DFT results

Formula	Symmetry	Case	Method	Remark	Result	observed
Sb	Fm-3m	-	PET-OMat-S (machine-learned potential)	-	elastic constant C11 46.63 GPa; elastic constant C12 61.46 GPa; elastic constant C44 4.58 GPa	-
MgCuSbBr	P4/mmm	-	PET-OMat-S (machine-learned potential)	-	elastic constant C11 46.12 GPa; elastic constant C12 50.98 GPa; elastic constant C13 23.58 GPa; elastic constant C33 142.5 GPa; elastic constant C44 15.11 GPa	-
fcc Ta	-	-	EAM (force field)	doubtful: the cell is unstable against strain in DFT	elastic constant C11 71.27 GPa; elastic constant C12 148.3 GPa; elastic constant C44 69.46 GPa	-
CuAl	Pm-3m	-	PBE	doubtful: the cell is unstable against strain in DFT	elastic constant C11 88.08 GPa; elastic constant C12 115.5 GPa; elastic constant C44 41.94 GPa	-
fcc Ag	-	-	PBEsol	doubtful	elastic constant C11 144.2 GPa; Poisson's ratio (Hill average) 0.366; longitudinal speed of sound in a polycrystal 3.933 km/s	C11 = 120 GPa (fcc, single crystal, 298 K), Poisson's ratio = 0.379 (298 K), longitudinal speed of sound = 3704 m/s (293 K)
CSi2	P-3m1	-	PET-OMAD-S (machine-learned potential)	-	elastic constant C11 161.2 GPa; elastic constant C12 7.43 GPa; elastic constant C13 165.1 GPa; elastic constant C33 270.3 GPa; elastic constant C44 60.01 GPa	-
Ti6IrPd	P-6m2	-	SevenNet-l3i5 (machine-learned potential)	-	elastic constant C11 140.3 GPa; elastic constant C12 153.0 GPa; elastic constant C13 129.0 GPa; elastic constant C33 174.7 GPa; elastic constant C44 -1.59 GPa	-
GaCuS2	P3m1	-	WC	doubtful: the cell is unstable against strain in DFT	elastic constant C11 104.3 GPa; elastic constant C12 98.50 GPa; elastic constant C13 64.80 GPa; elastic constant C33 181.0 GPa; elastic constant C44 0.57 GPa	-
PbMoO3	Pm-3m	with the lattice vectors of PbBiO3	SevenNet-l3i5 (machine-learned potential)	-	elastic constant C11 42.68 GPa; elastic constant C12 131.6 GPa; elastic constant C44 31.90 GPa	-
IrPdGe	P4/nmm	-	PET-OMAD-S (machine-learned potential)	-	elastic constant C11 234.8 GPa; elastic constant C12 137.5 GPa; elastic constant C13 165.1 GPa; elastic constant C33 305.0 GPa; elastic constant C44 -145.8 GPa	-
NiGaSn	I4mm	-	PET-OMat-S (machine-learned potential)	-	elastic constant C11 71.89 GPa; elastic constant C12 58.40 GPa; elastic constant C13 28.04 GPa; elastic constant C33 53.76 GPa; elastic constant C44 -136.1 GPa	-
Fe2RuZn	Fm-3m	-	SevenNet-l3i5 (machine-learned potential)	-	elastic constant C11 153.5 GPa; elastic constant C12 178.3 GPa; elastic constant C44 56.09 GPa	-